Computed values

a Ge vacancy near the interface of SiO2 on Si0.5Ge0.5(001) strained to Si, 4.9 Å into the Si0.5Ge0.5 from interface 2, at a site bonded to 2 Ge + 2 Si
functional: r2SCAN
remark: one site in one model; a nearby site is lower; a lower state of another sort isn't counted; the defect moves or rebonds away from this site; not converged with the cell's size; the same calculation in HSE06 missed its lab check
effective U for charge state -1: 0.42 eV
effective U for charge state -2: 0.57 eV

arsenic vacancy near the Al2O3/In0.5Ga0.5As(110) interface, IF 1, upper (110) In0.5Ga0.5As face against Al2O3, depth 3.1 Å in In0.5Ga0.5As, NN: 2 Ga, 2 In
functional: HISS
remark: one site in one model; includes a wider rearrangement of the stack; not converged with the cell's size; the same calculation in HSE06 missed its lab check
effective U for charge state +1: 0.85 eV
effective U for charge state 0: 0.05 eV
effective U for charge state -1: 0.59 eV
effective U for charge state -2: -0.13 eV

a P vacancy near the interface of pseudomorphic In0.5Ga0.5As on InP(001), 2.3 Å into the InP from interface 1, at a site bonded to 4 In
functional: r2SCAN
remark: one site in one model; the same calculation in HSE06 missed its lab check
effective U for charge state +2: -0.42 eV
effective U for charge state +1: 1.09 eV
effective U for charge state 0: -0.11 eV
effective U for charge state -1: 0.73 eV

Al vacancy near the interface of Al0.5Ga0.5N strained in-plane to the GaN(0001) lattice, in Al0.5Ga0.5N, 6.0 Å from interface 2 (GaN (000-1), N face, against Al0.5Ga0.5N), 4 N neighbours
functional: r2SCAN
remark: one site in one model; the defect moves or rebonds away from this site; not converged with the cell's size; the same calculation in HSE06 missed its lab check
effective U for charge state +3: 0.94 eV

a C vacancy near the interface of SiO2 on the polar faces of 4H-SiC (model 3), 3.2 Å into the 4H-SiC from interface 2, the C face, (000-1), of 4H-SiC against SiO2, at a site bonded to 4 Si
functional: TASK
remark: one site in one model; includes a wider rearrangement of the stack; the carrier is trapped on other atoms nearby; involves a charge that breaks a bond of the interface's own; the same calculation in HSE06 missed its lab check
effective U for charge state -1: -0.20 eV